Computed values

When K10Se4S [I4/m] is calculated with r²SCAN+rVV10, the mean atoms-in-molecules (AIM) charge on K is 0.77 e, the mean atoms-in-molecules (AIM) charge on Se is -1.54 e and the mean atoms-in-molecules (AIM) charge on S is -1.56 e.
We ran r²SCAN+rVV10 on MnSb$_{2}$N$_{4}$H$_{8}$S$_{4}$ [C2/c] and found that its mean atoms-in-molecules (AIM) charge on Mn is 1.41 e, its mean atoms-in-molecules (AIM) charge on Sb is 1.22 e, its mean atoms-in-molecules (AIM) charge on N is -0.82 e, its mean atoms-in-molecules (AIM) charge on H is 0.41 e and its mean atoms-in-molecules (AIM) charge on S is -0.96 e.
When Ti$_{5}$Mn$_{7}$ [P$\bar{3}$m1] is calculated with r²SCAN, the mean atoms-in-molecules (AIM) charge on Ti is 1.06 e and the mean atoms-in-molecules (AIM) charge on Mn is -0.76 e.
We ran r²SCAN on YMg2Ni [Cmcm] and found that its mean atoms-in-molecules (AIM) charge on Y is 1.36 e, its mean atoms-in-molecules (AIM) charge on Mg is 1.02 e and its mean atoms-in-molecules (AIM) charge on Ni is -3.32 e.
We ran r²SCAN+rVV10 on NbF$_{5}$ [Pmc2$_{1}$] and found that its mean atoms-in-molecules (AIM) charge on Nb is 3.14 e and its mean atoms-in-molecules (AIM) charge on F is -0.63 e.
When AlBa<sub>2</sub>ScSe<sub>5</sub> [No. 36] is calculated with r²SCAN+rVV10, the mean atoms-in-molecules (AIM) charge on Ba is 1.45 e, the mean atoms-in-molecules (AIM) charge on Sc is 1.81 e, the mean atoms-in-molecules (AIM) charge on Al is 2.21 e and the mean atoms-in-molecules (AIM) charge on Se is -1.38 e.
We ran r²SCAN on RhGe$_{4}$ [P3$_{1}$21] and found that its mean atoms-in-molecules (AIM) charge on Rh is -0.66 e and its mean atoms-in-molecules (AIM) charge on Ge is 0.16 e.
We ran r²SCAN+rVV10 on Ge$_{5}$SbTe$_{4}$ [I4/mmm] and found that its mean atoms-in-molecules (AIM) charge on Ge is 0.32 e, its mean atoms-in-molecules (AIM) charge on Sb is -0.07 e and its mean atoms-in-molecules (AIM) charge on Te is -0.39 e.
When C$_{9}$H$_{12}$N$_{6}$OS [P$\bar{1}$] is calculated with r²SCAN+rVV10, the mean atoms-in-molecules (AIM) charge on C is 0.69 e, the mean atoms-in-molecules (AIM) charge on H is 0.24 e, the mean atoms-in-molecules (AIM) charge on O is -1.27 e, the mean atoms-in-molecules (AIM) charge on N is -1.30 e and the mean atoms-in-molecules (AIM) charge on S is 0.07 e.
When Mn2CrSi [Fm-3m] is calculated with r²SCAN, the mean atoms-in-molecules (AIM) charge on Mn is 0.27 e, the mean atoms-in-molecules (AIM) charge on Cr is 0.39 e and the mean atoms-in-molecules (AIM) charge on Si is -0.93 e.
When C$_{2}$H$_{9}$Ag$_{2}$N$_{2}$S$_{3}$Sb [Pc] is calculated with r²SCAN+rVV10, the mean atoms-in-molecules (AIM) charge on Ag is 0.34 e, the mean atoms-in-molecules (AIM) charge on Sb is 1.17 e, the mean atoms-in-molecules (AIM) charge on C is 0.34 e, the mean atoms-in-molecules (AIM) charge on N is -1.16 e, the mean atoms-in-molecules (AIM) charge on H is 0.26 e and the mean atoms-in-molecules (AIM) charge on S is -0.86 e.
We ran r²SCAN on ordered Hf$_{2.5}$Zr$_{0.5}$Ru$_{2}$ [P4/mmm] and found that its mean atoms-in-molecules (AIM) charge on Hf is 1.26 e, its mean atoms-in-molecules (AIM) charge on Zr is 0.29 e and its mean atoms-in-molecules (AIM) charge on Ru is -1.63 e.
When LaCo$_{2}$Si [P6$_{3}$/mmc] is calculated with r²SCAN, the mean atoms-in-molecules (AIM) charge on La is 1.34 e, the mean atoms-in-molecules (AIM) charge on Co is -0.43 e and the mean atoms-in-molecules (AIM) charge on Si is -0.47 e.
We ran r²SCAN on Mg$_{2}$Pt$_{3}$Si$_{5}$ [Cmc2$_{1}$] and found that its mean atoms-in-molecules (AIM) charge on Mg is 1.67 e, its mean atoms-in-molecules (AIM) charge on Pt is -2.10 e and its mean atoms-in-molecules (AIM) charge on Si is 0.59 e.
We ran r²SCAN+rVV10 on Ag$_{4}$I$_{2}$BrCl [I$\bar{4}$2m] and found that its mean atoms-in-molecules (AIM) charge on Ag is 0.45 e, its mean atoms-in-molecules (AIM) charge on I is -0.34 e, its mean atoms-in-molecules (AIM) charge on Br is -0.52 e and its mean atoms-in-molecules (AIM) charge on Cl is -0.61 e.
We ran r²SCAN on beta-BaAlF$_{5}$ and found that its mean atoms-in-molecules (AIM) charge on Ba is 1.77 e, its mean atoms-in-molecules (AIM) charge on Al is 2.64 e and its mean atoms-in-molecules (AIM) charge on F is -0.88 e.